First-principles data

Crystal & Space group & System & Functional & Remark & Defect formation enthalpy ΔH$_{f}$ [eV] \\
\hline
Pd & Fm-3m & neutral native palladium interstitial (Pd$_\text{i}$), 27-atom simulation cell, with respect to the elemental phases & GFN1-xTB (tight binding) & - & 3.5 \\
gamma TiAl & - & neutral missing titanium atom (v$_\text{Ti}$), 32-atom cell, Ti-rich growth conditions & DFT-PBEsol & doubtful: it includes the strain energy of another functional's geometry & 2.2 \\
Zn2InGa3O8 & R-3m & neutral Li interstitial, 28-atom cell, from the pure elements & PBE+D3(BJ) & doubtful: it includes the strain energy of another functional's geometry & -0.2 \\
HfSn2GeO8 & Immm & neutral O vacancy (next to 1 Hf and 2 Sn), 24-atom cell, from the pure elements & MACE-MPA-0 (machine-learned potential) & - & 4.3 \\
ZrPtSi & Pnma & neutral silicon on the platinum site (Si$_\text{Pt}$), 24-atom simulation cell, with respect to the elemental phases & DFT-PBE & - & 2.1 \\
Fe$_{2}$Co$_{2}$PtNi & P4mm & neutral missing cobalt atom (v$_\text{Co}$) (13-fold site), 24-atom simulation cell, with respect to the elemental phases & MACE-MPA-0 (machine-learned potential) & - & 1.2 \\
CoCuAl$_{2}$ & P4/mmm & neutral aluminum on the copper site (Al$_\text{Cu}$), 32-atom simulation cell, with respect to the elemental phases & DFT-PBE & - & 0.9 \\
Ta$_{6}$NbRu$_{5}$Cu$_{2}$ & Pm & neutral missing ruthenium atom (v$_\text{Ru}$) (site 1 of 5), 28-atom simulation cell, with respect to the elemental phases & DFT (r2SCAN) & doubtful: it includes the strain energy of another functional's geometry & 2.3 \\
ordered Sc$_{0.5}$In$_{0.5}$N & P4/mmm & neutral missing scandium atom (v$_\text{Sc}$), 32-atom simulation cell, with respect to the elemental phases & DFT-PBEsol & - & 8.9 \\
MgCdSn$_{2}$O$_{6}$ & R3 & neutral missing tin atom (v$_\text{Sn}$) (site 2 of 2), 40-atom simulation cell, with respect to the elemental phases & PBE+D3 & doubtful: it includes the strain energy of another functional's geometry & 10.7 \\
BeCd$_{3}$S$_{2}$Se$_{2}$ & P3m1 & neutral sulfur on the selenium site (S$_\text{Se}$) (next to 3 Be and 1 Cd), 32-atom simulation cell, with respect to the elemental phases & DFT (r2SCAN) & - & 0.0 \\
ordered In$_{0.5}$Ga$_{0.5}$S & P-6m2 & neutral missing indium atom (v$_\text{In}$), 32-atom simulation cell, with respect to the elemental phases & PBE+D3(BJ) & doubtful & 2.9 \\
Ti$_{3}$NbN$_{4}$ & P4/mmm & neutral missing nitrogen atom (v$_\text{N}$) (next to 4 Nb and 2 Ti), 32-atom simulation cell, with respect to the elemental phases & DFT-PBE & - & 1.4 \\
CdZn$_{5}$Se$_{5}$Te & Cm & neutral native selenium interstitial (Se$_\text{i}$), 36-atom simulation cell, with respect to the elemental phases & DFT-PBEsol & - & 1.7 \\
Rb$_{3}$Bi & P6$_{3}$/mmc & neutral missing bismuth atom (v$_\text{Bi}$), 24-atom cell, Rb-rich growth conditions & SevenNet-0 (machine-learned potential) & - & -0.4 \\
SnSi$_{2}$O$_{6}$ & C2 & neutral missing oxygen atom (v$_\text{O}$) (site 3 of 3), 36-atom simulation cell, with respect to the elemental phases & MACE-MPA-0 (machine-learned potential) & - & 4.2 \\
LiCu$_{3}$ & I4/mmm & neutral missing copper atom (v$_\text{Cu}$) (site 2 of 2), 32-atom cell, Cu-rich growth conditions & MACE-MPA-0 (machine-learned potential) & - & 0.9 \\
Ge$_{2}$Sb$_{2}$Te$_{5}$ & Cm & neutral missing germanium atom (v$_\text{Ge}$) (site 1 of 2), 36-atom simulation cell, with respect to the elemental phases & DFT (LDA) & doubtful: it includes the strain energy of another functional's geometry & 0.8 \\
Si$_{3}$CGe$_{2}$ & I-4m2 & neutral carbon on the silicon site (C$_\text{Si}$) (next to 4 Ge), 30-atom simulation cell, with respect to the elemental phases & PET-MAD-S 1.6 (machine-learned potential) & - & 1.3 \\
ordered Sn$_{0.25}$Si$_{0.75}$O$_{2}$ & Cmmm & neutral missing silicon atom (v$_\text{Si}$) (site 1 of 2), 24-atom simulation cell, with respect to the elemental phases & DFT (LDA) & - & 13.7 \\
C14 Mg2Y & P63/mmc & neutral Y vacancy, 36-atom cell, Y-rich & optB88-vdW & doubtful: it includes the strain energy of another functional's geometry & 1.7 \\
M'-YTaO4 & P2/c & neutral O interstitial, 24-atom cell, from the pure elements & DFT-PBEsol & doubtful: it includes the strain energy of another functional's geometry & 0.9 \\
Ga3AlAs4 & P3m1 & neutral Ga vacancy (site 3 of 3), 32-atom cell, from the pure elements & RPBE+D3 & doubtful: it includes the strain energy of another functional's geometry & 3.1 \\
Li3Bi & P63/mmc & neutral Li vacancy (11-fold site), 24-atom cell, Li-rich & DFT-PBEsol & - & 1.4 \\